Computed values

Formula  Space group  Functional  Atomic volume [A^3/atom]
CuOSc  P3  r2SCAN  13.2
Sr2LaSi  P21/c  r2SCAN  41.0
Ga2Ge3N4  P2_1  r2SCAN  13.7
MnSe3Zr  P2_1/m  r²SCAN+rVV10  23.2
MgNa2Sc2Te5  P3m1  r²SCAN+rVV10  29.4
CuGa2Si2  P2/c  r2SCAN  17.6
CaCoNi2  R-3m  r2SCAN  14.6
MoO6SiSr  P-1  r2SCAN  15.2